DFT-PBEsol gives tetragonal CrNi<sub>3</sub>Pt<sub>4</sub> in I4/mmm, #139 a formation energy of -0.15 eV per atom.
OFR2 predicts that monoclinic Mo<sub>3</sub>P<sub>6</sub>Sb<sub>2</sub>W in Cm, #8 has a mean density of states in a window of roughly ±0.4 eV centred on E<sub>F</sub> of 0.220 states/eV per atom.
SevenNet-0 (machine-learned potential) gives tetragonal C<sub>2</sub>MoSi in P-4m2, #115 (under 2.5 GPa) a cell volume per atom of 11.5 Å³/atom.
DFT-HSE06 predicts that Ba2Pt2Pd2P3 in I-4m2 has a formation energy of -1.00 eV per atom.
vdW-DF-cx gives tetragonal Al<sub>2</sub>Mg<sub>6</sub>Sr in P4/mmm, #123 a lowest zone-center optical phonon frequency (negative if imaginary) of 103.2 cm^-1.
DFT-HSE06 gives trigonal dilithium hexafluorozirconate a calculated minimum direct band gap of 9.232 eV.
DFT-r2SCAN gives monoclinic HgS<sub>4</sub>TeZn<sub>4</sub> in Cm, #8 a cell volume per atom of 22.2 Å³/atom.
MACE-MPA-0 (machine-learned potential) gives monoclinic As<sub>3</sub>Ba<sub>2</sub>Co<sub>2</sub>PRh<sub>2</sub> in C2, #5 (under 4.5 GPa) a cell volume per atom of 19.5 Å³/atom.
DFT-HSE06 predicts that tetragonal Hf<sub>2</sub>PtRe in P4/mmm, #123 (remark: without LO-TO splitting) has a highest optical phonon frequency at Γ of 210 cm^-1.
HISS predicts that monoclinic Mo<sub>5</sub>Nb<sub>2</sub> in C2/m, #12 (biaxially strained by -1.5% in the (001) plane) has a mean density of states in a window of roughly ±0.2 eV centred on E<sub>F</sub> of 0.380 states/eV per atom, a strain energy of 11.82 meV per atom and a mean in-plane stress σ<sub>∥</sub> (positive = tensile) of -7.989 GPa.
MACE-MPA-0 (machine-learned potential) gives NbRh2 in I4/mmm a cell volume per atom of 15.5 Å³/atom.
DFT-r2SCAN gives orthorhombic GaSnTi<sub>6</sub> in Pmm2, #25 a formation energy of -0.33 eV per atom.
PET-OMat-S (machine-learned potential) predicts that PtAg3Cu4 in Pmm2 has a formation energy of 0.03 eV per atom.
DFT-PBEsol gives MnSeO5 in C2/c a magnetization M of 0.40 Bohr magnetons per atom.
DFT-PBEsol predicts that V2In in Cmcm has a mean density of states in a window of roughly ±0.2 eV centred on E<sub>F</sub> of 0.970 states/eV per atom.
r2SCAN+SOC predicts that orthorhombic HfNb<sub>2</sub>Pd<sub>15</sub>Si<sub>3</sub> in Cmmm, #65 has a calculated bandgap energy of 0.00 eV.